First-principles data

Compound  Symmetry  System  Method  Remark  Result
β-Ga2O3  C2/m, monoclinic  Li_i-Be_Ga pair, in its lowest form at each charge  HSE  not checked against measurements  algebraically smallest eigenvalue of P_ij, the elastic dipole tensor, in the 0 charge state (positive if the crystal expands) -7.8 eV; median of the three elastic dipole tensor eigenvalues for the defect with charge 0 (positive when the crystal tends to expand) -1.2 eV; largest principal value of the elastic dipole tensor in charge state 0 (positive for lattice expansion) 8.9 eV
monoclinic ZrO2  P21/c  Al on Zr's site next to C on O's site, in its lowest form at each charge  HSE  the supercell may bias an open shell's anisotropy; not checked against measurements  lowest eigenvalue of the elastic dipole tensor in charge state +2, with the Fermi level at the VBM (positive for lattice expansion) -2.6 eV; elastic dipole P_mid (intermediate eigenvalue, positive for outward expansion of the crystal), charge +2, E_F = VBM 0.8 eV; elastic dipole tensor, max. principal value (q = +2, E_F at VBM, > 0 for expansion) 8.2 eV
Si-I  -  S_Si-Al_Si pair, in its lowest form at each charge  r²SCAN  -  algebraically smallest eigenvalue of P_ij, the elastic dipole tensor, in the 0 charge state (positive if the crystal expands) -0.9 eV; median of the three elastic dipole tensor eigenvalues for the defect with charge 0 (positive when the crystal tends to expand) 1.0 eV; largest principal value of the elastic dipole tensor in charge state 0 (positive for lattice expansion) 7.9 eV
alpha-Al2O3  -  V_Al-Hf_Al pair, in its lowest form at each charge  HSE  the supercell may bias an open shell's anisotropy; not checked against measurements  algebraically smallest eigenvalue of P_ij, the elastic dipole tensor, in the 0 charge state (positive if the crystal expands) 13.3 eV; median of the three elastic dipole tensor eigenvalues for the defect with charge 0 (positive when the crystal tends to expand) 20.5 eV; largest principal value of the elastic dipole tensor in charge state 0 (positive for lattice expansion) 28.5 eV
C  Fd-3m, cubic  Pd_C center, in its lowest form at each charge  HSE  the spin is unsure  algebraically smallest eigenvalue of P_ij, the elastic dipole tensor, in the 0 charge state (positive if the crystal expands) 26.8 eV; median of the three elastic dipole tensor eigenvalues for the defect with charge 0 (positive when the crystal tends to expand) 42.1 eV; largest principal value of the elastic dipole tensor in charge state 0 (positive for lattice expansion) 42.1 eV
α-quartz GeO2  P3121  interstitial Pd, in the lowest form on its migration path  HSE  a rival form or path lies close; not checked against measurements  lowest eigenvalue of the elastic dipole tensor in charge state +2, with the Fermi level at the VBM (positive for lattice expansion) -2.2 eV; elastic dipole P_mid (intermediate eigenvalue, positive for outward expansion of the crystal), charge +2, E_F = VBM 0.5 eV; elastic dipole tensor, max. principal value (q = +2, E_F at VBM, > 0 for expansion) 4.6 eV
rhombohedral LaAlO3  R-3c  Fe on Al's site, in its lowest form at each charge  DD-r2SCAN  rough, as the host's stress is far from linear; the supercell may bias an open shell's anisotropy; not checked against measurements  algebraically smallest eigenvalue of P_ij, the elastic dipole tensor, in the 0 charge state (positive if the crystal expands) 7.7 eV; median of the three elastic dipole tensor eigenvalues for the defect with charge 0 (positive when the crystal tends to expand) 9.2 eV; largest principal value of the elastic dipole tensor in charge state 0 (positive for lattice expansion) 9.2 eV
zinc-blende AlAs  -  Si_Al-O_As pair, in its lowest form at each charge  DD-r2SCAN  not checked against measurements  algebraically smallest eigenvalue of P_ij, the elastic dipole tensor, in the 0 charge state (positive if the crystal expands) -19.4 eV; median of the three elastic dipole tensor eigenvalues for the defect with charge 0 (positive when the crystal tends to expand) -19.4 eV; largest principal value of the elastic dipole tensor in charge state 0 (positive for lattice expansion) 0.1 eV
beta-Si3N4  -  Mg_Si-B_Si pair, in its lowest form at each charge  r²SCAN  the supercell may bias an open shell's anisotropy; not checked against measurements  lowest eigenvalue of the elastic dipole tensor in charge state -2, with the Fermi level at the VBM (positive for lattice expansion) 1.1 eV; elastic dipole P_mid (intermediate eigenvalue, positive for outward expansion of the crystal), charge -2, E_F = VBM 5.1 eV; elastic dipole tensor, max. principal value (q = -2, E_F at VBM, > 0 for expansion) 9.2 eV
cuprite (Cu2O)  -  V_Cu-Cl_O pair, in its lowest form at each charge  r²SCAN  the supercell may bias an open shell's anisotropy; not checked against measurements  lowest eigenvalue of the elastic dipole tensor in charge state -1, with the Fermi level at the VBM (positive for lattice expansion) -6.6 eV; elastic dipole P_mid (intermediate eigenvalue, positive for outward expansion of the crystal), charge -1, E_F = VBM -6.5 eV; elastic dipole tensor, max. principal value (q = -1, E_F at VBM, > 0 for expansion) -4.2 eV
HfSiO4  I41/amd  Fe on Hf's site, in its lowest form at each charge  HSE  the spin is unsure; the supercell may bias an open shell's anisotropy; not checked against measurements  algebraically smallest eigenvalue of P_ij, the elastic dipole tensor, in the 0 charge state (positive if the crystal expands) -5.4 eV; median of the three elastic dipole tensor eigenvalues for the defect with charge 0 (positive when the crystal tends to expand) -3.2 eV; largest principal value of the elastic dipole tensor in charge state 0 (positive for lattice expansion) 1.4 eV
cubic Sc2O3  -  Cu_i center, in the lowest form on its migration path  GGA-PBEsol  a rival form or path lies close; the supercell may bias an open shell's anisotropy; not checked against measurements  lowest eigenvalue of the elastic dipole tensor in charge state +2, with the Fermi level at the VBM (positive for lattice expansion) 5.9 eV; elastic dipole P_mid (intermediate eigenvalue, positive for outward expansion of the crystal), charge +2, E_F = VBM 9.9 eV; elastic dipole tensor, max. principal value (q = +2, E_F at VBM, > 0 for expansion) 13.1 eV